Calculated properties

Q: What does a collision-limit estimate on PBE0-D3(BJ) with Lindemann falloff give for the gas-phase reaction Ru(Me-amd)2(CO)2 → Ru(Me-amd)(CO)2 + Me-amd (Me-amd: N,N'-dimethylacetamidinate) (remark: not checked against measurements)?
A: The log10 of the upper-bound first-order rate constant (s⁻¹) at 300 °C under 100 Pa of N2 is -5.2.